First-principles data

formula & symmetry & method & formation energy [eV/atom] \\
\hline
MgGa2SiAs4 & I2_12_12_1, #24 & r2SCAN+rVV10 & -0.40 \\
RuOsP8 & P-31c, #163 & r2SCAN meta-GGA & -0.28 \\
LiTi2CO2 & P-3m1, #164 & r2SCAN meta-GGA & -2.28 \\
TlPbMn2SeBr5 & Amm2, #38 & HSEsol & -1.08 \\